a vacancy of Se beside a vacancy of Se across the layer in free-standing monolayer 2H-WSe2 was studied in HSE06 (remark: not checked against measurements), where its complex binding energy for neutral defects (positive = bound) equals 0.47 eV.